DFT results

GFN1-xTB (tight binding) gives GeSi3 [Cmcm] (-0.75% biaxial strain in the (001) plane) a theoretical direct gap E$_g$,dir of 0.289 eV.
r2SCAN gives CaZn$_7$O$_8$ [P3m1, No. 156] an orientationally averaged effective hole mass (harmonic average) of 0.737 m0.
LDA gives In3Ga4P4As3 [R3m] an enthalpy of formation of -0.25 eV per atom.
HSE06 predicts that TiAlC$_2$ [P4/mmm, No. 123] has an incompressibility of 235 GPa.